First-principles data

compound & space group & experiment & method & formation enthalpy [eV per atom] \\
\hline
TlBr & #88 & TlBr (Pm-3m): formation enthalpy = -173.2 kJ/mol (298.15 K) & r2SCAN+rVV10 & -0.92 \\
VNiAs & #62 & - & r²SCAN & -0.50 \\
RbGd3O4F2 & #11 & - & HSE06 & -3.42 \\
La2MgMnO6 & P21/c & - & r2SCAN+U & -3.20 \\
alpha-Ga-type B & - & B (amorphous): formation enthalpy = 0.9 kcal/mol (298 K, relative to crystalline beta boron) & PBE & 0.27 \\
Sr(N3)2 & #140 & Sr(N3)2 (Fddd): formation enthalpy = 8.8 kJ/mol (298 K) & r²SCAN & -0.18 \\
Y2NiGe3 & #191 & - & r²SCAN & -0.82 \\
CoFe2RuO6 & #146 & - & r2SCAN+U & -1.43 \\
CrBrF2 & I41/amd & - & r2SCAN+U & -2.33 \\
Na3LaP2 & P-3m1 & - & r²SCAN & -0.86 \\
TiVCrB2 & P42/mnm & - & r²SCAN & -0.69 \\
Ca2MnTaO6 & P21/m & - & r2SCAN+U & -3.08 \\
Cs3NiO2(O2) & #2 & - & r2SCAN+U & -1.18 \\
Sr2FeO3I & #107 & - & r2SCAN+U+rVV10 & -2.39 \\
MgAl2Te4 & R-3m & - & HSEsol & -0.67 \\
Nb2WB2 & #127 & - & PBE & -0.64 \\